MgVI$_{4}$ (space group P2/m, monoclinic)
functional: rVV10
remark: doubtful
m$_{e}$*: 1.16 m_e

AlB$_{4}$P$_{3}$As$_{2}$ (space group R3m, rhombohedral)
functional: DFT-HSE06
theoretical largest eigenvalue gap in the neighborhood of the Fermi level: 0.844 eV
theoretical occupied-unoccupied gap: 0.844 eV

Ta$_{2}$Co$_{3}$Sn, (10$\bar{1}$0)-oriented film, film thickness ~13 Å, plane indexed on the ordered lattice, Ni replacing the outermost Co atoms
functional: DFT (LDA)
work function φ: 4.3 eV

La$_{3}$As$_{2}$S (space group Immm, orthorhombic), (100) face, 8.5 Å thick
functional: DFT (LDA)
density of states N(E) averaged over approximately E$_{F}$ ± 0.2 eV: 0.527 states/eV per atom

In$_{3}$Ga$_{2}$Te$_{3}$Se$_{2}$ (space group I4/mmm, tetragonal), (100) face, 8.3 Å thick
functional: DFT (LDA)
work function φ: 4.8 eV

In2PSb (space group Ima2), neutral In vacancy (next to 2 P and 2 Sb), 32-atom cell, from the pure elements
functional: r2SCAN+D4
remark: doubtful: it includes the strain energy of another functional's geometry
E$_{form}$: 2.9 eV

TaPtGe (space group P2$_{1}$/m, monoclinic)
functional: DFT-HSE06
Debye temperature from elastic constants: 309.1 K

Fe$_{5}$Co (space group P4/mmm, tetragonal)
functional: DFT-PBEsol
remark: doubtful
density of states N(E) averaged over approximately E$_{F}$ ± 0.4 eV: 0.769 states/eV per atom

Ga7PAs2Sb4 (space group Cm), Si substituting for As (site 2 of 2), 1 in 6
functional: DFT (LDA)
theoretical occupied-unoccupied gap: 0.000 eV

Pt2Si (space group P31m), V substituting for Pt (4-fold site), 1 in 18
functional: DFT-PBEsol
density of states N(E) averaged over approximately E$_{F}$ ± 0.4 eV: 0.318 states/eV per atom
degree of spin polarisation around E$_{F}$: 10.52 %
net magnetic moment of the simulation cell (spin only): 2.128 Bohr magnetons
largest on-site spin moment: 1.399 Bohr magnetons

Zr$_{2}$InAl (space group P4/mmm, tetragonal)
functional: DFT-PBEsol
density of states N(E) averaged over approximately E$_{F}$ ± 0.4 eV: 0.671 states/eV per atom

Zr2Co2Al (space group Immm), (010) surface, 7.8 Å film
functional: DFT-HSE06
work function φ: 4.0 eV

BaAu$_{4}$As$_{2}$ (space group C2/m, monoclinic), (100) face, 4.0 Å thick
functional: r2SCAN+D3(BJ)-ATM+SOC
density of states N(E) averaged over approximately E$_{F}$ ± 0.2 eV: 0.412 states/eV per atom

Zn$_{2}$Cd$_{3}$STe$_{4}$ (space group P1, triclinic)
functional: Stillinger-Weber (force field)
volume per atom: 30 Å3/atom

hexagonal Pd2Ge (space group P-62m)
functional: DFT-PBEsol
volume per atom: 15 Å3/atom

BaMgO2 (space group Pnma), (010) surface, 8.7 Å film
functional: DFT-PBEsol
avg. NN distance r$_{NN}$: 2.059 Å
vertical distance between the film's topmost and bottommost nuclei: 6.973 Å
minimum atomic pair distance r$_{min}$: 1.842 Å

BaSr2Ti3O9 (space group P4/mmm), neutral Sr vacancy, 30-atom cell
functional: WC
remark: doubtful: the moment doesn't fit the electron count, so bands are partly filled on this k-mesh
net magnetic moment of the simulation cell (spin only): 1.714 Bohr magnetons
largest on-site spin moment: 0.155 Bohr magnetons

Ti$_{2}$Nb$_{5}$Mo (space group I4/mmm, tetragonal)
functional: TM
density of states N(E) averaged over approximately E$_{F}$ ± 0.4 eV: 1.449 states/eV per atom

CTAS (Ca$_{3}$Al$_{3}$Si$_{2}$TaO$_{14}$), Cd$_\text{Al}$, 1 out of 9
functional: RS-DDH
theoretical largest eigenvalue gap in the neighborhood of the Fermi level: 5.027 eV
theoretical occupied-unoccupied gap: 2.414 eV
net magnetic moment of the simulation cell (spin only): 1 Bohr magnetons
largest on-site spin moment: 0.342 Bohr magnetons

SrHN (space group I4mm, tetragonal), (110) face, 13.2 Å thick
functional: DFT-HSE06
theoretical energy band gap: 1.9 eV

Mo$_{5}$Al$_{3}$ (space group C2/c, monoclinic), Mn$_\text{Mo}$ (14-fold site), 1 out of 20
functional: DFT-HSE06
density of states N(E) averaged over approximately E$_{F}$ ± 0.4 eV: 0.417 states/eV per atom
degree of spin polarisation around E$_{F}$: 10.31 %
net magnetic moment of the simulation cell (spin only): 3.338 Bohr magnetons
largest on-site spin moment: 3.535 Bohr magnetons

InAlS$_{2}$ (space group C2, monoclinic), (100) face, 5.0 Å thick
functional: HSEsol
theoretical energy band gap: 3.4 eV

Sr$_{4}$MnRe$_{3}$Si$_{4}$ (space group I$\bar{4}$2m, tetragonal)
functional: DFT-r2SCAN
remark: not the ground state
ΔH$_{f}$: -0.3 eV per atom

Nb$_{6}$Zr$_{2}$VCr$_{3}$ (space group Cmmm, orthorhombic)
functional: DFT-PBEsol
volume per atom: 16 Å3/atom